crystal; case; method; remark; segregation energy from a substitutional site in bulk Rh (negative if bound) (most stable site) [eV]
Rh (fcc) sigma-3 (112)[1-10] symmetric tilt grain boundary containing Pt; 0.71 nm² per solute atom; r²SCAN; this method missed its lab check; -0.11